First-principles data

Compound & Symmetry & Theory & Result & lab value \\
\hline
Mn$_{9}$O$_{10}$ & P2 & r²SCAN+U & maximum local magnetic moment 4.01 Bohr magnetons; FM stabilisation energy against the most favourable competing order -92 meV per magnetic atom & - \\
CrS$_{2}$Ti & P$\bar{3}$m1 & PBE & V/N 14.8 Å³/atom & - \\
Cl$_{6}$Cs$_{2}$Os & Fm$\bar{3}$m & r²SCAN+rVV10 & density ρ 4.28 g/cm3; E$_{compound}$ − E$_{competing}$ phases -72 meV atom⁻¹; crystal binding energy relative to isolated atoms 3.56 eV atom⁻¹ & density 4.24 g/cm³ (cubic) \\
Gd9C2O6Cl2 & R-3m & PBE & density ρ 7.99 g/cm3; E$_{compound}$ − E$_{competing}$ phases 93 meV atom⁻¹; crystal binding energy relative to isolated atoms 5.90 eV atom⁻¹; Fermi-level density of states 0.35 per eV per atom & - \\
K$_{2}$O$_{10}$U$_{3}$ & I4/mmm & r²SCAN+U & computed band gap 1.25 eV & - \\
F$_{6}$PdPtTl$_{2}$ & Fm$\bar{3}$m & PBE & magnetic moment 0.00 μB per atom & - \\
CrVTcO6 & P42nm & r²SCAN+U & V/N 10.2 Å³/atom & - \\
LiHSe & R-3 & PBE & magnetic moment 0.00 μB per atom & - \\
PtRb$_{2}$ & P6$_{3}$/mmc & r2SCAN & density ρ 6.01 g/cm3; E$_{compound}$ − E$_{competing}$ phases 143 meV atom⁻¹; crystal binding energy relative to isolated atoms 2.39 eV atom⁻¹ & - \\
Li$_{2}$Mn$_{2}$OTe$_{2}$ & P2$_{1}$/m & r2SCAN & density ρ 5.13 g/cm3; E$_{compound}$ − E$_{competing}$ phases 29 meV atom⁻¹; crystal binding energy relative to isolated atoms 3.62 eV atom⁻¹ & - \\
KMgSb & P4/nmm & r2SCAN & bulk elastic modulus 25 GPa & - \\
ILaNa$_{2}$O$_{6}$ & P2$_{1}$ & PBE & computed E$_{g}$ (direct) 2.57 eV & - \\